formula	symmetry	system	functional	total spin population on the C atoms [electrons]	total spin population on the Si atoms [electrons]
carbon	Fd-3m, #227	silicon-vacancy pair (SiC–VC), q = -1, S = 1/2, ~C_2h	DD-PBE0 on HSE06 geometries	0.98	0.02